Simulation summary

r2SCAN+rVV10 predicts that zinc blende Ga0.75Sc0.25N doped with 4.17% Y on the cation sites (cell and ions relaxed to zero stress, single Ga34Sc12Y2N48 SQS cell) (remark: not checked against measurements) has an energy relative to the wurtzite phase of 64.7 meV per formula unit.